## α-cristobalite germanium dioxide (space group P4$_{1}$2$_{1}$2, no. 92)
DFT (r2SCAN) results
theoretical lowest direct bandgap: 4.073 eV
measured: GeO2 (rutile, P42/mnm): band gap 4.68 eV

## K2PbSnAs2 (space group P3m1), (11-20) surface, 6.3 Å film
hybrid DFT (HSE06) results
theoretical lowest direct bandgap: 0.944 eV

## MgSn$_{7}$O$_{8}$ (space group Amm2, no. 38), 2D sheet, layer number N = 1
HSE06+D3(BJ) results
theoretical lowest direct bandgap: 3.540 eV

## BeZnS$_{2}$(100) surface (space group Pna2$_{1}$, no. 33), 6.2 Å thick film
hybrid DFT (HSE06) results
theoretical lowest direct bandgap: 4.333 eV